DFT results

With HSE06, we obtain for orthorhombic Zn₂GeO₄ [Cmmm] (on the lattice of Zn2SnO4) a calculated direct band gap of 2.317 eV. Experimentally, unstrained Zn2GeO4 (R-3) has a band gap of 4.68 eV.
With revPBE0+SOC, we obtain for NaSc2BiO6 [R3] (at 16 GPa) a lowest ω_opt(Γ) (< 0 if imaginary) of 169.3 cm⁻¹.
With HSE06, we obtain for Zn2SeTe [R3m] a calculated energy gap of 1.53 eV. When ZnSe0.5Te0.5 (alloy, F-43m) is measured, the band gap is 2.12 eV.
With TM, we obtain for tetragonal MnZn₂CoSe₄ (manganese zinc cobalt selenide) [P4̄2m] (+1.5% uniaxial strain along [001], other dimensions held) a max. atomic spin moment m_s of 4.144 Bohr magnetons.